YIn3O3 (space group P3m1), ISPIN = 1 | DFT (r2SCAN) | ΔH_f: -1.99 eV per atom
TaMoCrC (space group P4/nmm) | DFT (r2SCAN) | ΔH_f: 0.05 eV per atom